| compound | case | theory | remark | result |
|---|---|---|---|---|
| gaseous Y2(C4H14NSi2)6 in the saturated vapor over solid Y2(C4H14NSi2)6 (C4H14NSi2 has SMILES C[SiH](C)[N-][SiH](C)C) | crystalline molecular solid, P-1 symmetry, primitive-cell Z = 2 | r2SCAN+rVV10//rev-vdW-DF2 | the same calculation in rev-vdW-DF2 missed its lab check on differences between like compounds; melting and decomposition are ignored | mole fraction (at the temperature where the vapor pressure is 1 Torr) 7.9e-07 |
| outward hydrogen transport at the (111)-oriented iridium surface | the most weakly bound atom of an adsorbed layer of 10.3 H atoms/nm² (6 per cell), with the others left on the surface, from its most stable site up to 2.15 Å deep to that on the surface, no tunneling | BEEF-vdW + harmonic transition-state theory on rescaled rev-vdW-DF2 geometries and vibrations | not checked against measurements; metastable, as a structure with another adatom moved lies lower; a lower route may have been missed; the saddle leads to a state with another adatom moved | log10 of the rate constant in s⁻¹ (200 °C) 12.8; log10 of the rate constant in s⁻¹ (300 °C) 12.9; log10 of the rate constant in s⁻¹ (400 °C) 12.9 |